Simulation summary

According to HSE06, monoclinic Nb2Zr3N5 in C2/m (remark: doubtful: it includes the strain energy of another functional's geometry) has an enthalpy of formation of -1.5 eV/atom. According to r2SCAN, monoclinic Cu3Sc3Se4S2 in Cm has an enthalpy of formation of -1.4 eV/atom. According to SevenNet-0 (machine-learned potential), hexagonal CuTi6Se2 in P-62m has an enthalpy of formation of -0.6 eV/atom. At the r2SCAN level, trigonal Pd2FeO6 in P-31m (remark: doubtful: it includes the strain energy of another functional's geometry) shows an enthalpy of formation of -0.7 eV/atom. According to SCAN+rVV10, orthorhombic PtPdF8 in Imm2 has an enthalpy of formation of -1.5 eV/atom. At the r2SCAN level, monoclinic Ga4Mg2Ca3 in C2/m shows an enthalpy of formation of -0.4 eV/atom. According to PBEsol, orthorhombic NiYAs in Cmcm has an enthalpy of formation of -1.1 eV/atom. According to HSE06, monoclinic PbSnTi2Ta4 in C2 (remark: doubtful: it includes the strain energy of another functional's geometry) has an enthalpy of formation of 0.0 eV/atom. According to MACE-MPA-0 (machine-learned potential), a sheet of orthorhombic MoTaTe4 in Pmn2_1 (layer number N = 1) (remark: doubtful: it includes the strain energy of another functional's geometry) has an enthalpy of formation of -0.3 eV/atom. According to HSE06, tetragonal Ir2Mg2Si in P4/mbm (remark: doubtful: it includes the strain energy of another functional's geometry) has an enthalpy of formation of -0.7 eV/atom. According to WC, cubic Au3In in Fm-3m has an enthalpy of formation of -0.1 eV/atom. At the HSE06 level, monoclinic NiSe6F2 in C2/m (remark: doubtful: it includes the strain energy of another functional's geometry) shows an enthalpy of formation of -0.6 eV/atom.